| formula | symmetry | system | functional | remark | result |
|---|---|---|---|---|---|
| CaC2-type yttrium dicarbide | - | - | r2SCAN, Reuss's bound at 300 K | - | Reuss bulk modulus at 300 K by r2SCAN 108.0 GPa |
| BaSb₂B₂O₇ | R32, No. 155 | - | r2SCAN+rVV10 | - | formation energy -2.32 eV/atom |
| HgSc₃O | Pm-3m, No. 221 | - | DFT (r2SCAN) | - | density 6.87 g/cm³; energy above competing phases -81 meV/atom; cohesive energy 4.71 eV/atom; states at Fermi level 0.44 per eV per atom |
| Cu₂Ac₂O₅ | Pbam, No. 55 | - | r2SCAN+U | - | largest atomic moment 0.59 μB; magnetisation 0.00 T; lead of parallel spins over the best other order -154 meV per magnetic atom |
| NaPrGeTeS2 | P3m1 | - | r2SCAN+rVV10 | - | formation energy -1.32 eV/atom |
| Ge₁₃Te₁₀S₃ | R3, No. 146 | - | r2SCAN+rVV10 | - | net magnetic moment 0.00 μB/atom |
| Ba3Si4P6 | P21/m | - | DFT (r2SCAN) | - | net magnetic moment 0.00 μB/atom |
| Pb₄SrSe₅ | R-3m, No. 166 | - | r2SCAN+rVV10 | - | bulk modulus 53 GPa |
| Fe₇O₈ | R3m, No. 160 | - | DFT (r2SCAN) | - | volume 10.0 Å³/atom |
| TiGe₇O₁₆ | P2/m, No. 10 | - | DFT (r2SCAN) | - | net magnetic moment 0.00 μB/atom |
| Sc6O5N | C2/m | spin-orbit: if heavy | isotropic Eliashberg theory in r2SCAN | - | superconducting temperature by isotropic Eliashberg theory in r2SCAN, with any correction for spin-orbit coupling 3.2 K |
| BiCsO₂ | C2/c, No. 15 | - | Meep, on r2SCAN+rVV10 with the gap of HSE06 | - | wire-grid extinction ratio at 193 nm 33.5 dB; wire-grid transmittance at 193 nm 30 % |
| Sn2AsTe | R-3m | - | rev-vdW-DF2 | - | calculated band gap 0.00 eV |
| ZnNiO2 | P4/mmm | temperature: 300, grain: 20 | Boltzmann equation in r2SCAN+U | - | mean width of the phonons, as a share of their frequency, at 300 K by the Boltzmann equation in r2SCAN+U 3.20 %; share of the lattice thermal conductivity that is tunnelling between modes at 300 K by the Boltzmann equation in r2SCAN+U 1.83 % |
| Sn₂In₂Sb₃ | R-3m, No. 166 | start: r²SCAN | G0W0@r2SCAN | - | lifetime of electrons at 2 eV by G0W0 11.0 fs; inelastic mean free path of electrons at 2 eV by G0W0 11.8 nm; lifetime of holes at 2 eV by G0W0 6.3 fs; inelastic mean free path of holes at 2 eV by G0W0 5.6 nm; inelastic mean free path of electrons at 5 eV by G0W0 3.1 nm |
| PdBa₄As₂ | I-42d, No. 122 | - | hybrid DFT (HSE06) | - | calculated band gap 0.93 eV |
| Cd₃MgGe₂Te₃Se₃ | R3m, No. 160 | - | r2SCAN+rVV10 | - | volume 28.5 Å³/atom |
| AgMgP | F-43m, No. 216 | - | hybrid DFT (HSE06) | - | calculated band gap 0.74 eV |
| CoSc₂ | I4/mcm, No. 140 | - | DFT (r2SCAN) | - | largest atomic moment 0.87 μB; magnetisation 0.00 T; size of the spin polarisation at Fermi level 0.00 % |
| chalcopyrite BeCN2 | I-42d | carriers: holes | PBEsol, with the gap widened to HSE06's | - | electronic permittivity with the gap widened to HSE06's 4.4; static permittivity with the gap widened to HSE06's 6.7 |
| Hf₃Tb₄O₁₂ | P-1, No. 2 | - | DFT (r2SCAN) | - | formation energy -3.87 eV/atom |
| YSbO4 | I41/a | - | DFT (r2SCAN) | - | formation energy -2.57 eV/atom |
| CaBa₃Te₂S₃ | P6₃/m, No. 176 | - | r2SCAN+rVV10 | - | bulk modulus 30 GPa |
| IrFeO₂ | R-3m, No. 166 | - | r2SCAN+U | - | calculated band gap 0.00 eV |
| MoLaBO₆ | P2₁, No. 4 | - | DFT (r2SCAN) | - | net magnetic moment 0.00 μB/atom |
| SnZrO₄ | Cmmm, No. 65 | temperature: 300 | Boltzmann equation in the hybrid HSE06 | - | mean lattice thermal conductivity at 300 K by the Boltzmann equation in HSE06 30.16 W/(m K); lattice thermal conductivity in its worst direction at 300 K by the Boltzmann equation in HSE06 24.27 W/(m K); ratio of the best direction's lattice thermal conductivity to the worst's at 300 K by the Boltzmann equation in HSE06 1.68; mean width of the phonons, as a share of their frequency, at 300 K by the Boltzmann equation in HSE06 1.27 %; share of the lattice thermal conductivity that is tunnelling between modes at 300 K by the Boltzmann equation in HSE06 1.00 % |
| Ba2Pb2Ti3GeO12 | R3m | - | r2SCANh | - | static dielectric constant 157.6 |
| AlZn₃PS₃ | R3m, No. 160 | - | DFT (r2SCAN) | - | volume 19.8 Å³/atom |
| Cs₂CdSe₂O₆ | R-3m, No. 166 | - | hybrid DFT (HSE06) | - | net magnetic moment 0.00 μB/atom |
| MgHf2N2S2 | R-3m | - | hybrid DFT (HSE06) | - | calculated least direct gap 3.51 eV |
| SnTh₃O₈ | Pca2₁, No. 29 | - | hybrid DFT (HSE06) | - | calculated least direct gap 4.29 eV; density 9.36 g/cm³; energy above competing phases 27 meV/atom |
| Cr₆HoGe₄C | R-3m, No. 166 | - | DFT (r2SCAN) | 4f moments left out | largest atomic moment 2.36 μB; magnetisation 0.39 T; size of the spin polarisation at Fermi level 30 %; lead of parallel spins over the best other order -56 meV per magnetic atom |